| crystal | symmetry | functional | result |
|---|---|---|---|
| monoclinic ordered TiTe0.5Se1.5 | C2/m | r2SCAN+rVV10 | B_0 33 GPa |
| monoclinic AgBiCsRb | P2_1/m | r2SCAN+rVV10 | occupation n_6s per Bi atom 1.8; centroid of the occupied Bi 6s PDOS (E_VBM = 0) -9.66 eV; occupation n_6p per Bi atom 4.5; centroid of the occupied Bi 6p PDOS (E_VBM = 0) -0.78 eV |
| tetragonal Ga2NiPt9 | P4/mmm | r2SCAN | net magnetization 0.0 μB/atom |
| tetragonal Ag3Br4 | I4_1/amd | r2SCAN+rVV10 | real part of the dielectric function at 633 nm 2.2; imaginary part of the dielectric function at 633 nm 1.4 |
| trigonal Br6ScSrTl | P-31c | HSE06 | theoretical band gap 3.8 eV |
| LaMg2Pd2Ga2 | R-3m | r2SCAN | Fermi-level density of states 0.50 per eV per atom |
| trigonal F6HgNiSr | P-31c | r2SCAN+U | occupation n_5d per Hg atom 9.9; centroid of the occupied Hg 5d PDOS (E_VBM = 0) -3.92 eV; occupation n_3d per Ni atom 8.1; centroid of the occupied Ni 3d PDOS (E_VBM = 0) -1.36 eV; occupation n_2p per F atom 5.7; centroid of the occupied F 2p PDOS (E_VBM = 0) -2.59 eV |
| orthorhombic BaIn2La2S7 | Pbam | r2SCAN | mean net atomic charge of Ba from Bader analysis 1.54 e; mean net atomic charge of La from Bader analysis 1.95 e; mean net atomic charge of In from Bader analysis 1.34 e; mean net atomic charge of S from Bader analysis -1.16 e |